Computed values

With HSE06, we obtain for rhombohedral lithium trichlorostannate (space group R3c) a calculated minimum direct band gap of 4.74 eV, a calculated energy gap including spin-orbit interaction of 4.68 eV, a crystal density of 2.91 g/cc and a decomposition energy (negative if stable) of 7 meV atom⁻¹.